Computed values

CsMgBeBr5 (space group P1) was studied in PBEsol, where its static dielectric constant equals 6.6. antifluorite lithium telluride (space group Fm-3m) was studied in PBEsol, where its static dielectric constant equals 8.3. BeCd4SSe4 (space group Imm2) was studied in PBEsol (remark: doubtful), where its static dielectric constant equals 11.4. Within PBEsol, ScGa2AlN4 (space group P-4m2) is found to have a static dielectric constant of 11.0. Within PBEsol, Ga6PAs5 (space group P3m1) (remark: doubtful: two programs disagree under PBEsol) is found to have a static dielectric constant of 14.5. LuFCl2 (space group C2/c) (at 16 gigapascals) was studied in r2SCAN, where its static dielectric constant equals 8.4. When unstrained MgTe (β, wurtzite, P63mc) is measured, the static permittivity is 6.1. Within AM05, NiAs-type magnesium telluride (space group P63/mmc) (+3% biaxial strain in (11-20), no Poisson relaxation) is found to have a static dielectric constant of 24.3. Li2CaI4 (space group Cmmm) was studied in PBEsol, where its static dielectric constant equals 13.5. Within LDA, LuCoH6 (space group R-3m) is found to have a static dielectric constant of 48.5. KCaP (space group P4/nmm) was studied in PBEsol, where its static dielectric constant equals 15.7. Zn2Si2P3As (space group C2) was studied in PBEsol (remark: doubtful), where its static dielectric constant equals 12.9. Rb2H2Te (space group C2/c) (-0.8% biaxial strain in the (100) plane) was studied in r2SCAN, where its static dielectric constant equals 5.8. MgB2S4 (space group I4/m) was studied in r2SCAN, where its static dielectric constant equals 9.4. RbTe (space group Pbam) was studied in r2SCAN (remark: doubtful), where its static dielectric constant equals 8.9. Sc2Se2O6ClF (space group Pm) was studied in PBEsol, where its static dielectric constant equals 9.1. YGaCO (space group R-3m) was studied in PBEsol, where its static dielectric constant equals 20.4.